| crystal | symmetry | functional | remark | energy of mixing from FePd3 and FePt3 in the Pm-3m structure [meV/atom] | highest zone-centre vibration of the computed cell [cm⁻¹] |
|---|---|---|---|---|---|
| Fe2PdPt5 | I4/mmm | GGA-PBEsol | not the ground state | -7.562 | 236.3 |